We ran HSE on Li$_{3}$RhO$_{3}$ in #163 and found that its calculated band gap is 3.24 eV.